Within HSE06, a neutral Ti monovacancy (V_{Ti}) (next to 3 C) in Ti₅Al₂CN₂ [R3̄m, rhombohedral] (40-atom cell, from the pure elements) (remark: doubtful: it includes the strain energy of another functional's geometry) is found to have a formation energy of 6.10 eV.
Within r2SCAN+rVV10, a neutral Hf antisite on the Ni site (Hf_{Ni}) in Hf₄NiSi [P4/mcc, tetragonal] (24-atom cell, from the pure elements) (remark: doubtful: it includes the strain energy of another functional's geometry) is found to have a formation energy of 2.29 eV.
Within r2SCAN, a neutral Cu monovacancy (V_{Cu}) in CoCu₂Al₄ [R3̄m, rhombohedral] (28-atom cell, from the pure elements) is found to have a formation energy of 0.97 eV.
Within PBEsol, a neutral As self-interstitial (Asᵢ) in In₇P₃As₄ [Imm2, orthorhombic] (28-atom cell, from the pure elements) is found to have a formation energy of 2.44 eV.
Within PET-OMat-S (machine-learned potential), a neutral P-on-Al antisite in Ga3AlN2P2 [Amm2] (32-atom cell, from the pure elements) is found to have a formation energy of 2.48 eV.
Within BEEF-vdW, a neutral Ni antisite on the In site (Ni_{In}) in Ni₈In₂Bi [P4/mmm, tetragonal] (44-atom cell, from the pure elements) (remark: doubtful: it includes the strain energy of another functional's geometry) is found to have a formation energy of 0.31 eV.
Within PET-OMat-S+D3(BJ) (machine-learned potential), a neutral N monovacancy (V_{N}) in zincblende GaN [F4̄3m, cubic] (32-atom cell, Ga-rich) is found to have a formation energy of 1.69 eV.
Within HSE06+D3(BJ), a neutral Sb-on-Te antisite (next to 3 Bi) in Bi2Sb2SeTe5 [C2/m] (40-atom cell, from the pure elements) (remark: doubtful: it includes the strain energy of another functional's geometry) is found to have a formation energy of 1.29 eV.